| Crystal | Space group | Case | Functional | Remark | Result |
|---|---|---|---|---|---|
| CuMgAs(10-10) | P63mc | 14.2 Å thick layer | r2SCAN+rVV10 | - | calculated band gap 0.00 eV |
| PdCoGe2Si2 | R3m | In substitutional on Si (4-fold site), on 1 of 8 sublattice sites | HSE | - | density of states within about 0.4 eV of the Fermi level 0.221 states/eV per atom |
| Ge6Si5C3 | Cm | neutral Si vacancy (site 5 of 5), 28-atom cell | HSE | - | density of states within about 0.4 eV of the Fermi level 0.088 states/eV per atom |
| YNaO2 | C2/c | neutral O vacancy defect (6-fold site), 32 atoms per supercell, pure elements as reference | HSE | doubtful: it includes the strain energy of another functional's geometry | formation energy 6.73 eV |
| Zr2Pd2Ag2InAl | P-4m2 | neutral Al-on-In antisite, 32-atom cell, from the pure elements | r2SCAN+SOC | doubtful: it includes the strain energy of another functional's geometry | formation energy -0.11 eV |
| InCa3O | Pm-3m | Hf substitutional on Ca, on 1 of 21 sublattice sites | r²SCAN | - | density of states within about 0.4 eV of the Fermi level 0.451 states/eV per atom |
| double perovskite IrCeSr2O6(010) | - | 8.8 Å thick layer | HSE | - | largest spin moment on one atom 0.503 μB |
| InWBa2O6 | Fm-3m | neutral H interstitial, 30 atoms per supercell, pure elements as reference | r²SCAN | - | formation energy 2.02 eV |
| SnLaSe | I4/mmm | neutral Se-on-Sn antisite defect, 30 atoms/cell | r2SCAN+SOC | - | density of states within about 0.4 eV of the Fermi level 0.403 states/eV per atom |
| Mo4VTa5 | P4/mmm | - | vdW-DF3-opt2 | doubtful: it includes the strain energy of another functional's geometry | formation energy -0.15 eV/atom |
| Ta2IrB2 | P4/mbm | - | r²SCAN | - | density of states within about 0.4 eV of the Fermi level 0.449 states/eV per atom |
| SnWV(110) | I4/mmm | 4.5 Å thick layer | HISS | - | calculated band gap 0.00 eV |
| CrPO5 | - | S substituting for P in a sheet, 1 in 4 | GGA-PBEsol | - | net spin moment of the cell 5 μB; largest spin moment on one atom 0.955 μB |
| Fe2Pd8Al | C2/m | (001) surface, 5.8 Å film | GGA-PBEsol | - | magnetic moment 0.77 μB/atom |
| Zr5Se4 | I4/m | - | HSE | - | calculated band gap 0.00 eV |
| Mg2Ba3(101) | P4/mmm | 12.6 Å thick layer | DFT-LDA | doubtful: it includes the strain energy of another functional's geometry | surface energy 0.73 J/m2 |
| In3Pt12Fe | P4/mmm | neutral In-on-Pt antisite defect (site 5 of 5), 32 atoms per supercell, pure elements as reference | r²SCAN | - | formation energy -0.64 eV |
| InGa6P3As4 | P1 | neutral Ga vacancy (site 3 of 6), 28-atom cell | r²SCAN | - | mean outward shift of the defect site's first shell of neighbours -0.196 Å; largest shift of a host atom 0.317 Å |
| ZnAg4Pd5(110) | P4/mmm | 8.0 Å thick layer | HSE | - | calculated band gap 0.00 eV |
| Ga4Cu5Mg2 | Fmmm | neutral Cu-on-Mg antisite defect, 33 atoms per supercell, pure elements as reference | HSE | doubtful: it includes the strain energy of another functional's geometry | formation energy 0.67 eV |
| NiV7 | Im-3m | neutral Ni vacancy defect, 32-atom host supercell, Ni-rich regime | DFT-LDA | doubtful: it includes the strain energy of another functional's geometry | formation energy 3.13 eV |
| Cu2Ni3Co | - | (0001) surface slab, t ≈ 12 Å, outermost Ni atoms replaced with Pd | r²SCAN | - | magnetic moment 0.49 μB/atom |
| ZnRuTi2 | P4/mmm | Al substitutional on Zn, on 1 of 8 sublattice sites | HSEsol | - | density of states within about 0.4 eV of the Fermi level 0.306 states/eV per atom |
| Zn4AuPd3 | P4/mmm | - | r²SCAN | - | volume 14.4 Å³/atom |
| Au8V(001) | I4/mmm | 4.0 Å thick layer | HSE | not the ground state; doubtful: it includes the strain energy of another functional's geometry | surface energy 1.05 J/m2 |
| FeSc3C4(100) | Immm | 5.0 Å thick layer | GGA-PBEsol | - | magnetic moment 0.06 μB/atom |
| B20 FeSi | - | Sn substitutional on Fe, 6.25% Sn doping | PBEsol+DMFT | - | largest lasting moment of a d shell in the paramagnet 0.357 μB; largest instantaneous moment of a d shell 1.638 μB |
| Ni2Co | - | (001) surface slab, t ≈ 10 Å, outermost Ni atoms replaced with Si | GGA-PBEsol | - | density of states within about 0.2 eV of the Fermi level 1.318 states/eV per atom; spin polarisation near the Fermi level -68.07 %; largest spin moment on one atom 1.672 μB |
| Cu5RuTi6 | Cm | neutral Ru-on-Cu antisite defect (site 3 of 3), 36 atoms/cell | r²SCAN | - | mean outward shift of the defect site's first shell of neighbours 0.000 Å; largest shift of a host atom 0.080 Å |
| Pb7SnIr2 | Cm | - | GGA-PBEsol | - | reflectance at 589 nm 64.47 %; refractive index at 589 nm 3.080; extinction coefficient at 589 nm 4.246; refractive index at 193 nm 0.690; extinction coefficient at 193 nm 2.162 |
| Cu2NiRh(11-20) | R-3m | 5.1 Å thick layer | HSE | - | magnetic moment 0.51 μB/atom |
| Zn2Cd5Se7 | R3m | Ag substitutional on Cd (site 3 of 5), 20% Ag doping | r²SCAN | - | lattice constant a 4.211 Å; lattice constant c 72.81 Å; mean distance from the doped site to its 4 nearest neighbours 2.581 Å; change in volume per atom -1.552 % |